Simulation summary

Ta2NiAl3 (P6_3/mmc, no. 194) was studied in WC, where its density of states within about 0.4 eV of the Fermi level equals 0.455 states/eV per atom.